Simulation summary

formula  system  theory  remark  result
a-Ga-Zn-O (cation ratio Ga:Zn = 5:1)  O atom (neighbours Ga at 1.82 Å (which has 4 O), Ga at 1.91 Å (5 O), Ga at 2.01 Å (6 O)), defect-free, quenched sample 7, 1 eV broadening, energy scale calibrated to ZnO's measured peak  LAK with a full core hole on r2SCAN geometries  such values missed their lab check; a learned potential made the glass  leading-edge position of the O K-edge XAS at σ_abs = 0.25 Mb 532.91 eV; center of gravity of the O K-edge absorption from 528 to 548 eV 539.03 eV; O K-edge XANES peak energy (peak 1 of 2) 534.9 eV; O K-edge absorption peak energy (2nd of 2 peaks) 538.9 eV
Ni at the Mo(110)/bilayer graphene coincidence interface  one solute atom per 1.12 nm², matched at 16:22 surface cells, rotated by 6.2°, graphene strained by -0.1% and -2.6%  rev-vdW-DF2  the same calculation in r2SCAN missed its lab check; an idealized interface, with no sites tried inside the graphene  Rice-Wang embrittlement energy per solute atom, signed negative for embrittlers and positive for cohesion enhancers, solute ending up on the Mo fracture surface 0.08 eV